Simulation summary

| Crystal | Case | Theory | Remark | QCC C_Q for Zn-67 [MHz] |
|---|---|---|---|---|
| amorphous In-Ga-Zn oxide (In:Ga:Zn = 2:1:2) | Zn atom (bonded to 4 O; 3.23 Å from the defect) at an O vacancy holding one H (charge +1; as H on metal; the missing O was bonded to 1 In and 2 Ga; nearest metals Ga at 2.1 Å, Ga at 2.4 Å, In at 2.7 Å, Zn at 3.2 Å and Zn at 3.2 Å) | LAK on r2SCAN geometries | such values missed their lab check; a learned potential made the glass | -21.5 |